[HSE06] BaLaAuTe3 in Cmcm, Mg substituting for Au, 1 in 6: calculated widest DOS gap near the Fermi level E_F = 1.437 eV, calculated occupied-unoccupied gap = 0.000 eV